DFT results

Compound; Case; Theory; Remark; Energy of the transition state relative to the gas-phase reactant [eV]; Energy of the transition state less that on the clean surface, both relative to the gas [eV]
the reaction Ru(CH2CHCHCH2)(PhEt)* → Ru(CH2CHCHCH)(PhEt)* + H* on Ru(0001) precovered with 7.5 O per nm²; 1.59 nm² cell, PhEt: ethylbenzene; optB88-vdW//rev-vdW-DF2; "the same calculation in rev-vdW-DF2 missed its lab check on clean surfaces' barriers; the barrier may be far too high, as the path may not begin at the reactant's lowest pose"; -1.52; 1.34